[r2SCAN with spin–orbit coupling] Bi₂(CO₃)₃ (space group #199), p-type transport: 600 K Seebeck coefficient when doped to 1e+18 carriers per cubic centimeter = 738 μV K⁻¹, 600 K Seebeck coefficient when doped to 1e+19 carriers per cubic centimeter = 540 μV K⁻¹, 600 K Seebeck coefficient when doped to 1e+20 carriers per cubic centimeter = 344 μV K⁻¹, 600 K Seebeck coefficient when doped to 1e+21 carriers per cubic centimeter = 155 μV K⁻¹